α-aluminium oxide, nearest-neighbor Y_Al–C_O pair, charge -1, spin 1/2, about C1 symmetry, nucleus: Al with 5 O at 1.88 to 2.07 Å and 1 C at 1.89 Å, 1.89 Å from the atom with the most spin; DD-PBE0 on HSE06 geometries (remark: the isotropic part lacks core polarization); ²⁷Al isotropic hyperfine coupling constant -45.4 MHz; ²⁷Al anisotropic hyperfine constant b (A∥ = a + 2b) 1.17 MHz
wurtzite aluminium nitride [P6₃mc, no. 186], nearest-neighbor V_N–Zn_Al pair, charge +1, spin 1/2, about Cs symmetry, nucleus: Al with 4 N at 1.84 to 1.90 Å, 3.14 Å from the atom with the most spin; r2SCAN on HSE06 geometries (remark: the isotropic part lacks core polarization); ²⁷Al isotropic hyperfine coupling constant 8.62 MHz; ²⁷Al anisotropic hyperfine constant b (A∥ = a + 2b) 0.31 MHz